- TaLaN2O (Pmc21), point defect V(N)⁰ (4-fold site), 40-atom supercell: HSE calculated width of the largest electronic gap close to EF 1.484 eV, calculated E_LUMO − E_HOMO 0.000 eV [measured: undoped TaLaN2O (phase not stated): optical gap 2.0 eV (powder, diffuse reflectance onset)]
- CdSbTe2Cl (C2/m): HSE V/N 32 Å^3/atom